Computed values

Formula  Symmetry  Method  Result
Zr₆CrSb₂  P6̄2m  r2SCAN  V_zz(Cr) 5.02 ×10²¹ V/m²; Cr quadrupolar asymmetry parameter η_Q 0.03; magnitude of the Cr quadrupole coupling constant 18.2 MHz; highest-frequency Cr NQR line 9.10 MHz; V_zz(Sb) 2.06 ×10²¹ V/m²; Sb quadrupolar asymmetry parameter η_Q 0.08
ZnRh₂Se₄  Fd3̄m  r2SCAN  mean Bader charge on zinc atoms 0.79 e; mean Bader charge on rhodium atoms 0.40 e; mean Bader charge on selenium atoms -0.40 e
Sc₅Ir₂Au₂  Cmce  r2SCAN  minimum Ir–Ir interatomic distance 2.62 Å; shortest Sc–Ir bond length 2.69 Å; shortest Sc–Au bond length 2.82 Å
γ-indium sesquiselenide  -  r2SCAN+rVV10  average volume of indium atoms by Bader partitioning 20.2 Å^3; average volume of selenium atoms by Bader partitioning 34.7 Å^3